tetragonal CuSO4 (space group P-42c, #112), (101) slab, d_slab = 11.8 Å by HSE06 hybrid DFT (remark: doubtful: it includes the strain energy of another functional's geometry) → E_surf 0.08 J/m^2